## β-gallia (C2/m), Li_i–C_O center, charge 0, spin 1/2, on the O site with 4 Ga at a mean 2.01 Å, about C1 symmetry, nucleus: Li with 3 O at 1.78 to 1.89 Å, 1 C at 2.17 Å and 2 Ga at 2.27 to 2.33 Å, part of the defect, 2.17 Å from the atom with the most spin
r2SCAN on HSE06 geometries results
remark: this charge is never the stable one
contact hyperfine coupling to the lithium-7 nucleus: -2.15 MHz
axial component b of the ⁷Li hyperfine tensor (A∥ = A_iso + 2b): 1.73 MHz
⁷Li quadrupolar coupling constant CQ: -0.26 MHz
spin density integrated over the atom's Voronoi cell: 0.002 electrons